{"formula": "NiAs-type IrSn", "xc": "GGA-PBEsol", "C13 [GPa]": 141.0, "C33 [GPa]": 311.3, "C44 [GPa]": 108.2, "ν_VRH": 0.346, "polycrystalline longitudinal elastic wave velocity v_l [km s⁻¹]": 4.342, "shear sound speed (polycrystalline) [km s⁻¹]": 2.104}
{"formula": "BaHfSb2O8", "sg": "C2/m, No. 12", "case": "+0.75% isotropic strain within the (001) plane", "xc": "r²SCAN", "strain energy E_s [meV/atom]": 0.423, "⟨σ_∥⟩ (tension positive) [GPa]": 0.766}
{"formula": "Ge6SnTe8", "sg": "R-3, No. 148", "xc": "r²SCAN50", "remark": "doubtful", "calculated minimum direct energy gap [eV]": 2.035}
{"formula": "Mn2SeTe", "sg": "P3m1", "xc": "GGA-PBEsol", "remark": "not the ground state; doubtful: two programs disagree under PBEsol", "density of states within about 0.2 eV of the Fermi energy [states/eV per atom]": 0.656}
{"formula": "Ag2Te2S", "sg": "C2/m, No. 12", "case": "+3% uniaxial deformation along [010]", "xc": "HSE", "density of states within about 0.2 eV of the Fermi energy [states/eV per atom]": 0.388}
{"formula": "Mn4Pd8MgInBi2", "sg": "C2/m, No. 12", "xc": "HSE", "net magnetization [μB/atom]": 1.18}
{"formula": "Cd2PtO4", "sg": "Cmmm", "xc": "PBE0-1/3", "remark": "doubtful", "calculated minimum direct energy gap [eV]": 3.536}
{"formula": "InB6As7", "sg": "R3, No. 146", "xc": "GW (G0W0 from HSE06)", "calculated band-gap energy [eV]": 2.02}
{"formula": "L12 Fe3Pt", "sg": "Pm-3m", "case": "+1.5% uniaxial strain along [110]", "xc": "optB88-vdW", "calculated band-gap energy [eV]": 0.00}
{"formula": "TlTaF6", "sg": "R-3m, No. 166", "xc": "DD-r²SCANH", "calculated minimum direct energy gap [eV]": 9.709, "50th-percentile optical transition energy [eV]": 13.17}
{"formula": "MoS3", "sg": "Pnma", "case": "+2.4% biaxial strain in the (001) plane", "xc": "r²SCAN+rVV10", "longest S bond length in the first coordination shell [angstrom]": 2.538, "out-of-plane strain ε_⊥ for the (001) orientation [%]": -1.400}
{"formula": "Cs2NiH5", "sg": "P4/mmm, No. 123", "xc": "r²SCAN", "volumetric mass density [g/cm^3]": 3.573, "⟨d_NN⟩ [angstrom]": 1.948, "unit-cell parameter a [angstrom]": 6.347, "lattice parameter c [angstrom]": 3.803, "d_avg (H site to first-shell neighbours) [angstrom]": 1.651}
{"formula": "LaAlO", "sg": "P4/nmm, No. 129", "xc": "OFR2", "average volume per atom [A^3/atom]": 22.0}
{"formula": "NiAu3In", "sg": "I4mm, No. 107", "case": "(100) biaxial strain, ε_∥ = +2%, ε_⊥ = 0", "xc": "AM05", "density of states within about 0.2 eV of the Fermi energy [states/eV per atom]": 0.613}
{"formula": "TiInBr6", "sg": "R-3, No. 148", "xc": "DFT-LDA", "E_f [eV per atom]": -1.36}
{"formula": "Nb2Mo5", "sg": "C2/m, No. 12", "case": "-1.5% isotropic strain within the (001) plane", "xc": "r²SCAN", "longest Mo bond length in the first coordination shell [angstrom]": 2.792, "out-of-plane strain ε_⊥ for the (001) orientation [%]": 1.249}
{"formula": "C4H8N2O2Se", "sg": "P-1, No. 2", "case": "+1.5% uniaxial deformation along [010]", "xc": "PET-MAD-S 1.6+D3(BJ) (machine-learned potential)", "average volume per atom [A^3/atom]": 9.7}
{"formula": "Sr2AgPd3Al4", "sg": "P-4m2, No. 115", "xc": "GGA-PBEsol", "average volume per atom [A^3/atom]": 20.1}
{"formula": "Cr3NiN", "sg": "P-4m2, No. 115", "xc": "r²SCAN", "bulk modulus [GPa]": 280}
{"formula": "La2FeAlO6", "sg": "C2/m, No. 12", "xc": "optB88-vdW", "net magnetization [μB/atom]": 0.50}
{"formula": "BaSr2Lu2O6", "sg": "I4/mmm, No. 139", "case": "fixed BaSr2Sc2O6 cell", "xc": "r²SCAN", "m_h* (harmonic average over directions) [mₑ]": 2.167}
{"formula": "AgCuIn2Bi4", "sg": "P3m1, No. 156", "xc": "GGA-PBEsol", "E_f [eV per atom]": 0.08}
{"formula": "Sn2PSe2", "sg": "R-3m, No. 166", "case": "-0.8% uniaxial deformation along [11-20]", "xc": "r²SCAN+D3(BJ)", "mean ε_trans [%]": 0.226}
{"formula": "CoAu4Cu3", "sg": "Pmmm, No. 47", "xc": "HISS", "remark": "doubtful: it relaxed to a cell whose proportions differ from the given one's by over 8%", "average volume per atom [A^3/atom]": 15.0}
{"formula": "In4NAs3", "sg": "Pmm2, No. 25", "case": "fixed In4NP3 cell", "xc": "TPSS", "density of states within about 0.2 eV of the Fermi energy [states/eV per atom]": 0.041}
{"formula": "Co4Rh", "sg": "I4/m, No. 87", "xc": "vdW-DF2", "net magnetization [μB/atom]": 1.53}
{"formula": "NbIrPb", "sg": "F-43m", "xc": "GGA-PBEsol", "electron band mass [mₑ]": 0.23}
{"formula": "Na2MgHgF6", "sg": "R3, No. 146", "case": "ordered R3 structure with 46% unlike-atom pairs", "xc": "GGA-PBEsol", "average volume per atom [A^3/atom]": 13.6}
{"formula": "WCo7", "sg": "Fm-3m, No. 225", "xc": "EAM (force field)", "bulk modulus [GPa]": 177}
{"formula": "GaBN2", "sg": "P-6m2, No. 187", "case": "at a pressure of 3 GPa", "xc": "HSE06+D3", "calculated band-gap energy [eV]": 2.32}
{"formula": "ZnRhTe", "sg": "F-43m, No. 216", "case": "+2.4% isotropic strain within the (110) plane", "xc": "LDA+SOC", "calculated band-gap energy [eV]": 0.00}
{"formula": "Cr3AlN2", "sg": "P63/mmc, No. 194", "xc": "r²SCAN", "volumetric mass density [g/cm^3]": 5.408, "⟨d_NN⟩ [angstrom]": 2.127, "unit-cell parameter a [angstrom]": 2.899, "lattice parameter c [angstrom]": 17.80, "d_avg (Cr site to first-shell neighbours) [angstrom]": 2.042}